First-principles data

- trigonal TiNbNi₂Zn₂ [P-3m1]: DFT-PBEsol room-temperature resistivity 17.5 micro-ohm cm
- Ti2VSn [P4/mmm]: DFT-PBEsol room-temperature resistivity 47.8 micro-ohm cm
- rhombohedral AgInAu₂Sn₂ [R3m]: DFT-PBEsol room-temperature resistivity 12.9 micro-ohm cm
- tetragonal AuCu₆Zn [P4/mmm]: DFT-PBEsol room-temperature resistivity 3.5 micro-ohm cm
- TiPdSi [P63mc]: DFT-r2SCAN (remark: doubtful) room-temperature resistivity 56.8 micro-ohm cm
- TaNb2Mo3 [Amm2]: DFT-r2SCAN room-temperature resistivity 6.8 micro-ohm cm
- rhombohedral ScSnO₂ [R-3m]: DFT-r2SCAN room-temperature resistivity 11.9 micro-ohm cm
- orthorhombic CaAg [Cmcm]: DFT-PBEsol room-temperature resistivity 10.1 micro-ohm cm
- cubic Zr₆PtZn [Pm-3]: DFT-PBEsol (remark: doubtful) room-temperature resistivity 88.4 micro-ohm cm
- orthorhombic TaCo [Cmcm]: DFT-r2SCAN room-temperature resistivity 18.9 micro-ohm cm
- NbTa3CN3 [P3m1]: DFT-PBEsol room-temperature resistivity 21.2 micro-ohm cm
- TiV2Si6 [C222], on the lattice of TiNb2Si6: DFT-PBEsol room-temperature resistivity 25.2 micro-ohm cm